First-principles data

| Formula | Symmetry | System | Theory | Remark | Result |
|---|---|---|---|---|---|
| IrRu8 | I4/mmm | - | r²SCAN | - | mean atomic volume 14 A^3/atom |
| Al<sub>3</sub>BN<sub>2</sub>P<sub>2</sub> | P3m1, #156 | - | PET-MAD-S 1.6 (machine-learned potential) | - | bulk modulus B 141 GPa |
| Fe<sub>2</sub>Al<sub>3</sub>Si | Fd-3m, #227 | point defect Ga<sub>Fe</sub>, 1 in 8 | rMS-RPBEl | doubtful: it includes the strain energy of another functional's geometry | ΔE<sub>sub</sub> 1.6 eV |
| TiSnPt<sub>2</sub>S<sub>8</sub> | P2/m, #10 | point defect Rh<sub>Pt</sub> (site 1 of 2), 1 in 4 | HSE06 | doubtful: it includes the strain energy of another functional's geometry | ΔE<sub>sub</sub> 0.5 eV |
| Na2ThAg2Se4 | C2/m | (001) surface, 6.9 Å film | r²SCAN | - | γ<sub>surf</sub> 0.2 J/m^2 |
| KGdS<sub>2</sub> | R-3m, #166 | - | PBEsol | - | largest local spin magnetic moment μ<sub>spin</sub> 6.776 μ_B |
| Ca5Ag4Zn | P4/mmm | (101) surface, 7.2 Å film | HSE06 | - | WF 3.2 eV |
| Sc<sub>2</sub>InSe | R-3m, #166 | (11-20) facet, 3.6 Å film | mBEEF | - | WF 3.7 eV |
| Ta5Nb6Pd | Immm | - | PBEsol | - | bulk modulus B 196 GPa |
| Ag4Cu | P4/mmm | (110) surface, 6.1 Å film | HSE06 | doubtful: it includes the strain energy of another functional's geometry | γ<sub>surf</sub> 0.9 J/m^2 |
| ScZn<sub>2</sub>Ga | P4/mmm, #123 | point defect Sn<sub>Ga</sub>, 1 in 8 | GAM | - | electronic DOS in a window of about ±0.4 eV centered on the Fermi energy 0.534 states/eV per atom |
| LiScPdSn | F-43m, #216 | - | LDA | - | calculated width of the largest electronic gap close to E<sub>F</sub> 0.455 eV; calculated E<sub>gap</sub> (HOMO-LUMO) 0.455 eV |
| MgGaNO | Pca2<sub>1</sub>, #29 | (100) facet, 8.4 Å film | LDA | - | CBM depth below vacuum 3.7 eV |
| TaW<sub>4</sub>Ir<sub>5</sub> | P4/mmm, #123 | (110) facet, 3.9 Å film | PBEsol | - | γ<sub>surf</sub> 3.5 J/m^2 |
| Rh<sub>5</sub>AgIn<sub>4</sub> | P4/mmm, #123 | - | PBEsol | - | formation energy per atom -0.3 eV per atom |
| MgO<sub>2</sub> | Pa-3, #205 | point defect B<sub>O</sub>, 1 in 32 | SOGGA | - | ΔE<sub>sub</sub> 3.6 eV |